Computed values

MACE-MPA-0+D3(BJ) (machine-learned potential) gives Na<sub>2</sub>PbO<sub>2</sub> (sodium plumbite) [P2<sub>1</sub>2<sub>1</sub>2<sub>1</sub>, #19] a V/N of 16 A^3/atom. rev-vdW-DF2 predicts that the v<sub>Se</sub><sup>0</sup> defect (next to 3 W) in ordered W<sub>0.5</sub>Mo<sub>0.5</sub>SeTe [P3m1, #156] (referenced to the elemental phases, 24 atoms per supercell, biaxial ε<sub>∥</sub> = +2.25% in (0001)) has a formation enthalpy of 3.5 eV. HSE06@PBE gives LiBiCl<sub>2</sub>Br<sub>2</sub> [Cmmm, #65] a calculated largest eigenvalue gap in the neighborhood of the Fermi level of 3.506 eV and a calculated energy of the lowest unoccupied state relative to the highest occupied state of 3.506 eV. SCAN gives PtPdNi2Ge4 [Pm] a DOS within ~0.4 eV of E<sub>F</sub> of 0.281 states/eV per atom. LDA predicts that the (010) surface of Al6As4SbP [Cm] (18.4 Å film) (remark: doubtful: it includes the strain energy of another functional's geometry) has an E<sub>surf</sub> of 0.9 J m-2. PBEsol gives the P<sub>C</sub> defect in LaB<sub>2</sub>C<sub>2</sub> [P4/mbm, #127] (dopant: P, 25%) a unit-cell parameter a of 5.635 Å, a cell parameter along the c axis of 3.935 Å, an average bond length at the dopant site (3 nearest neighbors) of 1.870 Å and a ΔV/V (per-atom volumes) of 10.30 %. PBE predicts that a sheet of Ge4Se3S has a mean nearest-neighbour (NN) spacing of 2.492 Å, a thickness d from the bottommost to the topmost atom of 2.594 Å, a unit-cell parameter a of 7.849 Å, a lattice parameter b of 8.534 Å, an average distance from Se to its 3 nearest neighbors of 2.622 Å and an average distance from S to its 3 nearest neighbors of 2.473 Å. PBEsol predicts that the (110) surface of MoGeSi [I4mm] (4.6 Å film) (remark: doubtful: it includes the strain energy of another functional's geometry) has an E<sub>surf</sub> of 2.1 J m-2. PBE predicts that a (100)-oriented surface of MoReNi<sub>4</sub> [C2/m, #12] (7.6 Å slab) has an E<sub>surf</sub> of 2.5 J m-2. GFN1-xTB (tight binding) gives the S<sub>W</sub><sup>0</sup> defect in NbWS<sub>4</sub> [R3m, #160] (supercell of 24 atoms) a DOS within ~0.4 eV of E<sub>F</sub> of 0.667 states/eV per atom. PBE predicts that ZnGeSb<sub>2</sub> [P-4m2, #115] has a DOS within ~0.4 eV of E<sub>F</sub> of 0.409 states/eV per atom. LDA gives the Ge<sub>Te</sub><sup>0</sup> defect (site 3 of 3) in ordered GeS<sub>0.25</sub>Te<sub>0.75</sub> [Pm, #6] (32-site supercell, all Δμ = 0 relative to the elemental phases) (remark: doubtful: it includes the strain energy of another functional's geometry) a formation enthalpy of 1.6 eV.